Simulation summary

Ca<sub>2</sub>RhIr<sub>3</sub>Ga<sub>4</sub> in P-4m2, No. 115 / r2SCAN / unscreened free-carrier plasma energy ħω_p 3.84 eV / minimum unscreened plasma energy over polarizations 2.65 eV / lowest plasmon energy 13.73 eV / negative of the ratio of the real to the imaginary part of the permittivity at 633 nm 0.20 / solar energy absorption of an opaque layer 38 % / VLT (10 nm film) 21 %
LaCu6Ge2 in P4/mmm / r2SCAN / C<sub>abs</sub>/V of a small sphere in water (400–700 nm) 20 μm²/μm³ / C<sub>abs</sub>/V of a small sphere in water (700–1350 nm) 5.4 μm²/μm³